Computed values

compound  space group  system  theory  remark  result  expt.
MoO7W2  P21/c  -  r2SCAN+U+rVV10  -  density 8.16 g/cm³; energy above competing phases 79 meV/atom  -
rutile-type F2Ni  -  -  r2SCAN+U  -  density 4.81 g/cm³; energy above competing phases -665 meV/atom  density = 4.82 g/cm³ (rutile)
AlCo4Fe3  P4/mbm  -  r2SCAN  -  largest atomic moment 3.06 μB; magnetisation 1.91 T; size of the spin polarisation at Fermi level 79 %; lead of parallel spins over the best other order 199 meV per magnetic atom  -
Ca7O12Ru2  R32  -  HSE06  -  calculated band gap 2.89 eV  -
GaMn4Rh2Si  P-4m2  -  r2SCAN  -  density 8.09 g/cm³; energy above competing phases 3 meV/atom; cohesive energy 4.41 eV/atom; states at Fermi level 0.29 per eV per atom  -
Ba2GaGe2K2  R-3m  -  r2SCAN  -  net moment 0.00 μB/atom  -
NiTh5N4  Cmcm  (131) surface, no spin  r2SCAN  -  surface energy 1.27 J/m2  -
BiCoMn2O6  P42/n  -  r2SCAN+U+rVV10  -  energy of formation -1.65 eV/atom  -
F8HfSi  R-3m  -  r2SCAN+rVV10  -  calculated least direct gap 6.46 eV  -
NaTi2Ge2NOF18  P1  -  GW (G₀W₀@r2SCAN)  -  calculated band gap 7.69 eV  -
α-quartz GeO2  P3121  -  HSE06  -  calculated band gap 5.47 eV  band gap = 6.6 eV (hexagonal, quartz type)
Ba10Ni5O17  Immm  -  r2SCAN  -  centre of the filled O p states -2.48 eV  -
F7GaSn  R-3  -  r2SCAN+U+rVV10  -  calculated band gap 3.65 eV  -
Ti2TaO6  P-421m  -  r2SCAN+U  -  volume 11.1 Å³/atom  -
Al2LuO6Sc  Pmc21  (001)-oriented surface  r2SCAN  -  surface energy 1.78 J/m2  -
F2NReSeY  R-3m  -  r2SCAN+rVV10  -  density 6.51 g/cm³; energy above competing phases 118 meV/atom; cohesive energy 5.89 eV/atom  -
Cr2O6Si  P42/mnm  -  HSE06  -  net moment 0.00 μB/atom  -
C26H26O2N10S14  P-1  (001) surface  r2SCAN+D4  -  surface energy 0.17 J/m2  -
AsF6Li  R-3  -  diffusion Monte Carlo on cohesion (with LDA's fixed nodes, against r2SCAN)  -  correction by diffusion Monte Carlo to the cohesive energy 0.06 eV per atom  -
SrZr3CS5  Cmc21  -  r2SCAN  -  density 4.20 g/cm³; energy above competing phases 146 meV/atom; cohesive energy 5.80 eV/atom  -
rock-salt GeSe  -  (210)-oriented surface  PBEsol  perhaps lowered by a distortion  surface energy 0.33 J/m2  -
Na2O4SnZn  I-42m  -  r2SCAN  -  volume 14.3 Å³/atom  -
MnP5Sc3Ti  R-3m  -  r2SCAN+rVV10  -  energy of formation -1.38 eV/atom  -
LiMnSe2  Pnnm  -  r2SCAN  -  energy of formation -1.03 eV/atom  -